Calculated properties

tetragonal SnCu<sub>2</sub>BeTe<sub>4</sub> (#82) (-2.4% uniaxial strain along [100], other dimensions held) was studied in PBEsol (remark: without LO-TO splitting), where its highest zone-center phonon equals 458 cm⁻¹.

cubic Nb<sub>3</sub>Te (#223) was studied in vdW-DF3-opt1, where its formation energy equals -0.2 eV per atom.